Computed values

compound, symmetry, case, functional, result
ordered InP0.5As0.25Sb0.25, P3m1, -, LDA, enthalpy of formation -0.1 eV/atom
Hg2SnSiAs4, I-4, -1% biaxial strain in the (001) plane, PET-MAD-S 1.6 (machine-learned potential), lowest zone-center optical phonon frequency (negative if imaginary) 31.04 cm^-1